Calculated properties

crystal & space group & method & cell volume per atom [Å3/atom] \\
\hline
Sc2S & P-3m1 & PET-MAD-S 1.6 (machine-learned potential) & 21 \\